Simulation summary

hexagonal Ru3Ga in P6_3/mmc, (0001) surface, film 6.5 angstroms in thickness / LDA / work function: 5.12 eV